DFT results

- GaAs(100) covered by HfRh: r²SCAN with HSE06 band edges (remark: this method failed its lab check) n-type Schottky barrier 0.45 eV, p-type Schottky barrier 0.77 eV